Calculations on In_As near the HfO2/InAs(001) interface with In termination of the InAs (1.1 Å into the InAs from interface 2, the lower cation-terminated (001) face of InAs against HfO2, at a site bonded to 4 In) with DFT-HSE06 (remark: one site in one model; shallow levels aren't counted; includes a wider rearrangement of the stack) yield an equilibrium defect charge state across the full band gap of InAs of 4 e.